{"formula": "MgRu5Si4", "sg": "No. 123", "xc": "r2SCAN", "wavelength at the reflectance minimum [nm]": 590, "dip reflectance [%]": 36}
{"formula": "SrScAsO", "sg": "No. 26", "xc": "r2SCAN", "remark": "elastically unstable", "elastic stiffness C44 [GPa]": 22.9, "elastic stiffness C55 [GPa]": 21.4, "elastic stiffness C66 [GPa]": -3.7}
{"formula": "SrLa4", "sg": "No. 139", "xc": "r2SCAN", "logarithmic volume derivative of the magnetic moment": 1.25, "K [GPa]": 20.5}
{"formula": "YPd4Zn3", "sg": "No. 166", "xc": "r2SCAN", "average volume of yttrium atoms by Bader partitioning [Å^3]": 14.2, "average volume of palladium atoms by Bader partitioning [Å^3]": 19.1, "average volume of zinc atoms by Bader partitioning [Å^3]": 12.5}
{"formula": "Sr3CeTh2P6", "sg": "No. 12", "xc": "r2SCAN+rVV10", "electric field gradient (EFG) Vzz at cerium nuclei [×10²¹ V/m²]": 4.57, "Ce-site field-gradient asymmetry parameter": 0.04, "electric field gradient (EFG) Vzz at thorium nuclei [×10²¹ V/m²]": 9.85, "Th-site field-gradient asymmetry parameter": 0.00, "magnitude of CQ(Th) [MHz]": 741, "highest pure quadrupole resonance frequency of thorium [MHz]": 222}
{"formula": "VZn13", "sg": "C2/m", "xc": "r2SCAN", "worst-axis resistivity scaling figure of merit ρ0 × λ [×10⁻¹⁶ Ω m²]": 29.3}
{"formula": "Na3ScSb2Te6", "sg": "C2/m", "xc": "r2SCAN+rVV10", "electron band mass [m_e]": 0.57}
{"formula": "Ba2TbReO6", "sg": "No. 225", "xc": "r2SCAN", "ε″ (interband, 0.5 eV)": 0.50, "ε″ (interband, 0.75 eV)": 0.04, "ε″ (interband, 1 eV)": 0.05, "ε″ (interband, 1.25 eV)": 3.7, "ε″ (interband, 1.5 eV)": 6.8, "ε″ (interband, 2 eV)": 0.02}
{"formula": "Mg6RuGa2", "sg": "No. 189", "xc": "r2SCAN", "D(EF) [per eV per atom]": 0.28}
{"formula": "ordered TlSr0.5Ca0.5Cl3", "sg": "No. 146", "xc": "r2SCAN+rVV10 shifted to the HSE06 gap", "optical absorption edge at 1 μm⁻¹ (direct transitions only) [eV]": 5.48, "computed absorption onset relative to the band gap [eV]": 0.08, "optical absorption edge at 10 μm⁻¹ (direct transitions only) [eV]": 5.54, "direct absorption coefficient at 589 nm [per μm]": 0.00, "ideal PCE at 0.5 μm absorber thickness (direct transitions only) [%]": 0.0}
{"formula": "TiVB4", "sg": "No. 71", "xc": "r2SCAN", "D(EF) [per eV per atom]": 0.29}
{"formula": "Ca2TiRh4As3", "sg": "No. 115", "xc": "r2SCAN", "Drude plasma energy ħΩ_p [eV]": 2.60, "r.m.s. Fermi speed [×10⁵ m/s]": 3.08, "interconnect figure of merit ρλ [×10⁻¹⁶ Ω m²]": 23.8, "smallest principal plasma frequency [eV]": 1.92, "maximum plasma energy ħω_p [eV]": 2.88, "product of resistivity and electron mean free path along the most favourable axis [×10⁻¹⁶ Ω m²]": 19.8}
{"formula": "TaO2 (tantalum dioxide)", "sg": "No. 14", "xc": "r2SCAN", "∂Eg/∂p [meV/GPa]": -5.4, "computed volumetric deformation potential of the energy gap [eV]": 1.36, "computed V(∂Eg^dir/∂V) [eV]": 2.23, "K [GPa]": 251}
{"formula": "CsK2TcBr8", "sg": "No. 10", "xc": "r2SCAN+rVV10", "largest magnetic moment from the spin density integrated over an atomic sphere [Bohr magnetons]": 2.17}
{"formula": "ErTmO2Se", "sg": "No. 11", "xc": "r2SCAN", "volume per atom [A^3/atom]": 17.7}
{"formula": "Rb3Y2ScSe6", "sg": "No. 12", "xc": "r2SCAN+rVV10", "electric field gradient (EFG) Vzz at yttrium nuclei [×10²¹ V/m²]": 1.58, "Y-site field-gradient asymmetry parameter": 0.06, "electric field gradient (EFG) Vzz at scandium nuclei [×10²¹ V/m²]": 0.162, "Sc-site field-gradient asymmetry parameter": 0.46, "magnitude of CQ(Sc) [MHz]": 0.864, "highest pure quadrupole resonance frequency of scandium [MHz]": 0.181}
{"formula": "LiCa2Al", "sg": "No. 225", "xc": "r2SCAN", "optical dielectric constant (real part, 633 nm)": 0.48, "imaginary relative permittivity (2nk) at 633 nm": 9.0}
{"formula": "TiPd12Cu3", "sg": "No. 123", "xc": "r2SCAN", "ε″ (interband, 0.5 eV)": 101, "ε″ (interband, 0.75 eV)": 102, "ε″ (interband, 1 eV)": 54, "ε″ (interband, 1.25 eV)": 38, "ε″ (interband, 1.5 eV)": 31, "ε″ (interband, 2 eV)": 21}
{"formula": "C14H12ClCoN11", "sg": "P21", "xc": "r2SCAN+rVV10", "volume per atom [A^3/atom]": 10.3}
{"formula": "RbYbHfF7", "sg": "No. 63", "xc": "r2SCAN", "Bader partial charge averaged over Rb sites [e]": 0.93, "Bader partial charge averaged over Yb sites [e]": 1.77, "Bader partial charge averaged over Hf sites [e]": 2.88, "Bader partial charge averaged over F sites [e]": -0.80}
{"formula": "Ba2PtGa7", "sg": "No. 115", "xc": "r2SCAN", "volume per atom [A^3/atom]": 22.0}
{"formula": "CaYCu2Ge2", "sg": "P-3m1", "xc": "r2SCAN", "number of 4d electrons per yttrium atom in filled states": 2.0, "DOS-weighted average of E − EF over occupied Y 4d states [eV]": -2.39, "number of 3d electrons per copper atom in filled states": 9.7, "DOS-weighted average of E − EF over occupied Cu 3d states [eV]": -3.06, "number of 4s electrons per germanium atom in filled states": 1.5, "DOS-weighted average of E − EF over occupied Ge 4s states [eV]": -8.43}
{"formula": "SmCr2B6", "sg": "No. 71", "xc": "r2SCAN", "Drude plasma energy ħΩ_p [eV]": 2.97, "r.m.s. Fermi speed [×10⁵ m/s]": 3.09, "interconnect figure of merit ρλ [×10⁻¹⁶ Ω m²]": 18.7, "smallest principal plasma frequency [eV]": 2.64, "maximum plasma energy ħω_p [eV]": 3.43, "product of resistivity and electron mean free path along the most favourable axis [×10⁻¹⁶ Ω m²]": 14.5}
{"formula": "HfMnSi", "sg": "No. 129", "xc": "r2SCAN", "shortest Mn–Si bond length [Å]": 2.46, "shortest Hf–Si bond length [Å]": 2.72}